Within r2SCAN+rVV10, BaPdAs in I41md is found to have an absorption of a small sphere in water (400 to 700 nm) of 21 μm²/μm³ and an absorption of a small sphere in water (700 to 1350 nm) of 11 μm²/μm³.
Within r2SCAN, CuPd4Se8 in No. 166 is found to have an absorption of a small sphere in water (400 to 700 nm) of 21 μm²/μm³ and an absorption of a small sphere in water (700 to 1350 nm) of 4.5 μm²/μm³.
CMn2ScSi in No. 63 was studied in r2SCAN, where its absorption of a small sphere in water (400 to 700 nm) equals 15 μm²/μm³ and its absorption of a small sphere in water (700 to 1350 nm) equals 5.5 μm²/μm³.
Within r2SCAN, Ru3RhGa4 in Pmmm is found to have an absorption of a small sphere in water (400 to 700 nm) of 17 μm²/μm³ and an absorption of a small sphere in water (700 to 1350 nm) of 10 μm²/μm³.
Within r2SCAN, CuSc2Se in No. 63 is found to have an absorption of a small sphere in water (400 to 700 nm) of 24 μm²/μm³ and an absorption of a small sphere in water (700 to 1350 nm) of 9.0 μm²/μm³.
Pd3Ge4 in R-3m was studied in r2SCAN, where its absorption of a small sphere in water (400 to 700 nm) equals 15 μm²/μm³ and its absorption of a small sphere in water (700 to 1350 nm) equals 4.2 μm²/μm³.
Au6Ba2Ga in No. 164 was studied in r2SCAN, where its absorption of a small sphere in water (400 to 700 nm) equals 24 μm²/μm³ and its absorption of a small sphere in water (700 to 1350 nm) equals 6.1 μm²/μm³.
Within r2SCAN, Ca2Ir3Np in No. 166 is found to have an absorption of a small sphere in water (400 to 700 nm) of 11 μm²/μm³ and an absorption of a small sphere in water (700 to 1350 nm) of 4.3 μm²/μm³.
ordered CuIn1.5Ga4.5 in No. 71 was studied in r2SCAN, where its absorption of a small sphere in water (400 to 700 nm) equals 4.9 μm²/μm³ and its absorption of a small sphere in water (700 to 1350 nm) equals 1.5 μm²/μm³.
Within r2SCAN, La3Ag2Zn in P4/mmm is found to have an absorption of a small sphere in water (400 to 700 nm) of 25 μm²/μm³ and an absorption of a small sphere in water (700 to 1350 nm) of 6.0 μm²/μm³.
BaLaZn10 in Pmmm was studied in r2SCAN, where its absorption of a small sphere in water (400 to 700 nm) equals 13 μm²/μm³ and its absorption of a small sphere in water (700 to 1350 nm) equals 4.3 μm²/μm³.
Within r2SCAN, Hf2ZrIr3 in Cmmm is found to have an absorption of a small sphere in water (400 to 700 nm) of 17 μm²/μm³ and an absorption of a small sphere in water (700 to 1350 nm) of 4.8 μm²/μm³.
Within r2SCAN, AcB4Co4Y in No. 123 is found to have an absorption of a small sphere in water (400 to 700 nm) of 20 μm²/μm³ and an absorption of a small sphere in water (700 to 1350 nm) of 5.8 μm²/μm³.
Ba2Pt6GaAl in R-3m was studied in r2SCAN, where its absorption of a small sphere in water (400 to 700 nm) equals 15 μm²/μm³ and its absorption of a small sphere in water (700 to 1350 nm) equals 4.6 μm²/μm³.
Within r2SCAN, Zr2Pd4GaAl in P-3m1 is found to have an absorption of a small sphere in water (400 to 700 nm) of 11 μm²/μm³ and an absorption of a small sphere in water (700 to 1350 nm) of 9.5 μm²/μm³.
Hf3PtCu2Zn3 in P-62m was studied in r2SCAN, where its absorption of a small sphere in water (400 to 700 nm) equals 17 μm²/μm³ and its absorption of a small sphere in water (700 to 1350 nm) equals 6.1 μm²/μm³.
Within r2SCAN, Ca3Ga2Sn2 in C2/m is found to have an absorption of a small sphere in water (400 to 700 nm) of 16 μm²/μm³ and an absorption of a small sphere in water (700 to 1350 nm) of 5.6 μm²/μm³.
Within r2SCAN, hcp Re is found to have an absorption of a small sphere in water (400 to 700 nm) of 9.4 μm²/μm³ and an absorption of a small sphere in water (700 to 1350 nm) of 4.5 μm²/μm³.
Within r2SCAN, BMgRh3 in No. 38 is found to have an absorption of a small sphere in water (400 to 700 nm) of 19 μm²/μm³ and an absorption of a small sphere in water (700 to 1350 nm) of 5.1 μm²/μm³.
Within r2SCAN, Ca2Pt3RhSb4 in No. 115 is found to have an absorption of a small sphere in water (400 to 700 nm) of 24 μm²/μm³ and an absorption of a small sphere in water (700 to 1350 nm) of 6.6 μm²/μm³.
Ni2PtAl in I-4m2 was studied in r2SCAN, where its absorption of a small sphere in water (400 to 700 nm) equals 16 μm²/μm³ and its absorption of a small sphere in water (700 to 1350 nm) equals 4.3 μm²/μm³.
Ag3Au4Mg in No. 139 was studied in r2SCAN, where its absorption of a small sphere in water (400 to 700 nm) equals 30 μm²/μm³ and its absorption of a small sphere in water (700 to 1350 nm) equals 1.5 μm²/μm³.
Al2GeZr in No. 139 was studied in r2SCAN, where its absorption of a small sphere in water (400 to 700 nm) equals 8.0 μm²/μm³ and its absorption of a small sphere in water (700 to 1350 nm) equals 3.4 μm²/μm³.
AuIn8Y2 in No. 123 was studied in r2SCAN, where its absorption of a small sphere in water (400 to 700 nm) equals 12 μm²/μm³ and its absorption of a small sphere in water (700 to 1350 nm) equals 3.6 μm²/μm³.
Within r2SCAN, Ir3PdAl4 in P4/mmm is found to have an absorption of a small sphere in water (400 to 700 nm) of 20 μm²/μm³ and an absorption of a small sphere in water (700 to 1350 nm) of 7.3 μm²/μm³.
Within r2SCAN, Fe3MgRh4 in No. 166 is found to have an absorption of a small sphere in water (400 to 700 nm) of 9.8 μm²/μm³ and an absorption of a small sphere in water (700 to 1350 nm) of 3.0 μm²/μm³.
AmN in No. 225 was studied in r2SCAN, where its absorption of a small sphere in water (400 to 700 nm) equals 14 μm²/μm³ and its absorption of a small sphere in water (700 to 1350 nm) equals 15 μm²/μm³.
CuGa3Sc2 in No. 25 was studied in r2SCAN, where its absorption of a small sphere in water (400 to 700 nm) equals 16 μm²/μm³ and its absorption of a small sphere in water (700 to 1350 nm) equals 5.8 μm²/μm³.
Within r2SCAN, Au2Ba in No. 141 is found to have an absorption of a small sphere in water (400 to 700 nm) of 26 μm²/μm³ and an absorption of a small sphere in water (700 to 1350 nm) of 7.2 μm²/μm³.
CaCuZn11 in No. 12 was studied in r2SCAN, where its absorption of a small sphere in water (400 to 700 nm) equals 10 μm²/μm³ and its absorption of a small sphere in water (700 to 1350 nm) equals 2.8 μm²/μm³.
Within r2SCAN, AuGa4Pd in No. 141 is found to have an absorption of a small sphere in water (400 to 700 nm) of 14 μm²/μm³ and an absorption of a small sphere in water (700 to 1350 nm) of 2.8 μm²/μm³.
Within r2SCAN, GeMg2Rh in No. 194 is found to have an absorption of a small sphere in water (400 to 700 nm) of 22 μm²/μm³ and an absorption of a small sphere in water (700 to 1350 nm) of 4.4 μm²/μm³.